Simulation summary

HISS run on Cu4In (space group C2/c), Sn substituting for In, 1 in 6 finished: density of states within about 0.4 eV of the Fermi level = 0.219 states/eV per atom
r²SCAN+SOC run on Cs₂TcBr₆(110) surface (space group Fm3̄m, No. 225), slab thickness = 14.8 Å finished: work function = 5.5 eV
r2SCAN run on Cu₂FeGeSe₄ (space group Fmm2, No. 42), bismuth incorporated on the germanium sublattice (BiGe), substituted fraction x = 1/4 finished: substitution energy = 0.8 eV
r²SCAN+rVV10 run on Ga5AlN6 (space group Pmm2), neutral Al vacancy, 48-atom cell finished: calculated widest gap near the Fermi level = 1.198 eV, calculated gap between filled and empty levels = 0.696 eV
N12 run on GaB₅P₆ (space group P3m1, No. 156), oxygen incorporated on the phosphorus sublattice (OP) (site 2 of 6), doped with 16.7% oxygen finished: density of states within about 0.4 eV of the Fermi level = 0.132 states/eV per atom
PBEsol run on KNaPdSe₂(110) surface (space group Cmc2₁, No. 36), slab thickness = 14.3 Å finished: surface energy = 0.9 J/m²
PBEsol run on In₃GaSe₃S, tin incorporated on the gallium sublattice (SnGa) in a sheet, substituted fraction x = 1/4 (remark: doubtful) finished: substitution energy = 1.2 eV
AM05 run on La₂Sc₂BiSb(100) surface (space group I4mm, No. 107), slab thickness = 4.5 Å finished: surface energy = 1.1 J/m²
SG4 run on Ag2BiSbSe4 (space group Imma), (110) surface, 5.7 Å film finished: ionization potential = 4.5 eV
HSE12s run on SrNiSi (space group P4/nmm, No. 129) finished: density of states within about 0.4 eV of the Fermi level = 0.527 states/eV per atom
PBEsol run on YScN₂ (space group P2/m, No. 10), phosphorus incorporated on the nitrogen sublattice (PN) (site 2 of 4), substituted fraction x = 1/12 finished: substitution energy = 2.4 eV
PBEsol run on Sb₃O₄Cl (space group P2/c, No. 13), neutral antimony-site vacancy (VSb) (3-fold site), 32-atom supercell finished: calculated widest gap near the Fermi level = 1.353 eV, calculated gap between filled and empty levels = 0.131 eV
PET-OMat-S (machine-learned potential) run on Ca₅In₂ (space group C2/c, No. 15), neutral calcium-site vacancy (VCa) (13-fold site), 28-atom simulation cell, In-rich chemical potentials finished: formation energy = 0.9 eV
r²SCAN+D3(BJ)-ATM run on LaIBr (space group P2₁/m, No. 11) finished: calculated band gap = 0.0 eV
PBEsol run on CdHg₂STe₂(100) surface (space group Imm2, No. 44), slab thickness = 6.7 Å finished: ionization potential = 5.0 eV
PBEsol run on CoPt4, (10-11) film, about 7 Å thick ({733} on the underlying cubic axes), with Ni for the outermost Pt finished: mean distance to the nearest neighbour = 2.540 Å, height between the outermost atoms = 6.030 Å, distance from a replaced site to the nearest atom of the rest of the film = 2.420 Å
GFN1-xTB (tight binding) run on Ge₆Si₅C (space group Pmm2, No. 25), aluminum incorporated on the silicon sublattice (AlSi) (site 2 of 5), substituted fraction x = 1/20 finished: density of states within about 0.4 eV of the Fermi level = 0.139 states/eV per atom
r²SCAN+D3(BJ) run on Hf5Se7Te3 (space group P3m1), V substituting for Hf (site 5 of 5), 1 in 15 finished: density of states within about 0.4 eV of the Fermi level = 0.199 states/eV per atom, spin polarisation near the Fermi level = 28.37 %, net spin moment of the cell = 1.75 μB, largest spin moment on one atom = 1.956 μB
r2SCAN run on Ti₄Co₅Cu(101) surface (space group P4/mmm, No. 123), slab thickness = 8.7 Å (remark: doubtful) finished: surface energy = 2.2 J/m²
HSE06 run on AlB6N7 (space group C2), In substituting for B (site 3 of 3), 1 in 24 finished: calculated widest gap near the Fermi level = 5.104 eV, calculated gap between filled and empty levels = 5.104 eV
r2SCAN run on Sn₂Ge₃ (space group I4₁, No. 80), neutral tin antisite on the germanium site (SnGe) (next to 3 Ge and 1 Sn), 30-atom supercell finished: mean outward shift of the defect site's first shell of neighbours = 0.135 Å, largest shift of a host atom = 0.139 Å
r²SCAN+SOC run on La₅Si₃O (space group Fmmm, No. 69), antimony incorporated on the silicon sublattice (SbSi) (9-fold site), substituted fraction x = 1/12 (remark: doubtful: it includes the strain energy of another functional's geometry) finished: substitution energy = -1.0 eV
optB88-vdW run on Zr₂B (space group C2/m, No. 12) (remark: doubtful: it includes the strain energy of another functional's geometry) finished: formation energy = -0.4 eV per atom
PBEsol run on HfZr₃N₂(010) surface (space group Amm2, No. 38), slab thickness = 3.8 Å finished: calculated band gap = 0.0 eV